{"formula": "monoclinic Ti4CO", "sg": "P2/m, No. 10", "xc": "HSE", "remark": "without LO-TO splitting", "maximum zone-center phonon frequency (no LO-TO splitting) [cm⁻¹]": 666}
{"formula": "tetragonal Zr3Pt4Sb4", "sg": "I-42m, No. 121", "xc": "HSE", "calculated smallest direct gap [eV]": 1.912}
{"formula": "monoclinic Lu4S2TeSeH4", "sg": "C2/m, No. 12", "xc": "GGA-PBEsol", "remark": "without LO-TO splitting", "maximum zone-center phonon frequency (no LO-TO splitting) [cm⁻¹]": 1248}
{"formula": "cubic Ba4Zr3PbO12", "sg": "Im-3m, No. 229", "xc": "r²SCAN", "remark": "doubtful", "direction-averaged hole mass mh (harmonic mean) [m_0]": 1.286}
{"formula": "trigonal Sb3AlN3P", "sg": "P3m1, No. 156", "case": "on the lattice of In3AlN3P", "xc": "GGA-PBEsol", "lowest optical phonon frequency at Γ (imaginary shown as negative) [cm⁻¹]": -74.78}
{"formula": "rhombohedral LaYLuAlO6", "sg": "R3, No. 146", "xc": "r²SCAN", "theoretical density [g/cm³]": 7.018, "average nearest-neighbour interatomic distance [Å]": 2.028, "unit cell dimension a [Å]": 5.645, "c lattice constant [Å]": 13.52, "mean separation ⟨d⟩ between yttrium and its 6 closest neighbors [Å]": 2.342, "mean separation ⟨d⟩ between lanthanum and its 6 closest neighbors [Å]": 2.581}
{"formula": "ZrPd2", "sg": "I4/mmm", "case": "on the lattice of TiPd2", "xc": "HSE", "remark": "without LO-TO splitting", "maximum zone-center phonon frequency (no LO-TO splitting) [cm⁻¹]": 211}
{"formula": "trigonal Y3AsBi2", "sg": "P-3m1, No. 164", "xc": "HSE", "lowest optical phonon frequency at Γ (imaginary shown as negative) [cm⁻¹]": 71.45}
{"formula": "monoclinic wolframite ScNbO4", "xc": "r²SCAN", "minimum distance from Nb to any other atom [Å]": 1.882}
{"formula": "CuGa2AsS2", "sg": "I-4m2", "case": "+2% uniaxial strain along [100]", "xc": "HSE", "c lattice constant [Å]": 16.18, "theoretical density [g/cm³]": 4.626, "average nearest-neighbour interatomic distance [Å]": 2.354, "shortest S–X distance (X in the first shell) [Å]": 2.335, "longest S bond length in the first coordination shell [Å]": 2.357, "strain averaged over the two transverse directions [%]": -0.536}
{"formula": "monoclinic KAgZn3S2O2", "sg": "Cm, No. 8", "xc": "SOGGA", "remark": "doubtful: it includes the strain energy of another functional's geometry", "formation energy [eV per atom]": -0.83}
{"formula": "rhombohedral KRb3BeP2", "sg": "R3m, No. 160", "xc": "GGA-PBEsol", "remark": "doubtful", "ε(0)": 8.7}